Calculated properties

TiSi2 (Fddd, orthorhombic), Ar at a vacancy trap on the Ti sublattice, Ar coordinated by 4 Ti and 10 Si, one Si displaced from its lattice site onto the Ti sublattice
functional: r2SCAN meta-GGA
d_min(Ar-Ti): 2.62 Å
d_min(Ar-Si): 2.83 Å
d(Ar–V_Si) with the vacancy at the nearest ideal Si site: 0.09 Å